First-principles data

compound, space group, case, functional, result, measured
cotunnite-type lead difluoride, -, -, HSE06, calculated minimum direct energy gap 5.78 eV, "PbF2 (cubic, Fm-3m): band gap 5.0 eV"
BaCu2O4, Cmmm, temperature: 300, Boltzmann equation in r2SCAN, "lattice thermal conductivity (κxx + κyy + κzz)/3 at 300 K (r2SCAN, BTE) 12.41 W/(m·K); lattice thermal conductivity along the least conductive direction at 300 K (BTE, r2SCAN) 4.26 W/(m·K); highest-to-lowest directional ratio of lattice thermal conductivity κl at 300 K obtained by solving the BTE with r2SCAN force constants 6.30; r2SCAN BTE mode-averaged phonon linewidth normalized by frequency at 300 K 1.44 %; r2SCAN BTE coherent share of κ_lat at 300 K 2.18 %", -
BaMgPt2O6, C222_1, -, Boltzmann equation in the hybrid HSE06, "κC/(κP + κC) at 300 K (phonon BTE, HSE06) 1.11 %; lattice thermal conductivity anisotropy κ_max/κ_min at 300 K (HSE06) 4.8; smallest eigenvalue of the HSE06 κl tensor at 300 K 3.87 W/(m·K); average frequency-normalised phonon broadening at 300 K at the HSE06 level 0.9 %; orientationally averaged κph at T = 300 K from the BTE with HSE06 force constants 13.01 W/(m·K)", -
MgSnAsP, I2_12_12_1, -, HSEsol, high-frequency relative permittivity 8.55; lowest optical phonon frequency at Γ 78 1/cm; highest Γ-point phonon frequency including LO–TO splitting 378 1/cm, -
Pd6PH3, P4mm, -, r2SCAN, calculated density 9.89 g cm⁻³; formation energy with respect to competing phases 36 meV/atom; cohesive energy of the solid 3.73 eV atom⁻¹; DOS(EF) 0.24 per eV per atom, -
Mg3B4O, P-3m1, -, r2SCAN, calculated density 2.88 g cm⁻³; formation energy with respect to competing phases 20 meV/atom; cohesive energy of the solid 4.95 eV atom⁻¹; DOS(EF) 0.15 per eV per atom, -
gold monoselenide (AuSe), P2_1/c, -, r2SCAN+D4, bulk modulus B 41 GPa, -
Lu2Hg9Ge4F24, P-1, -, r2SCAN+D4, formation enthalpy -2.4 eV atom⁻¹, -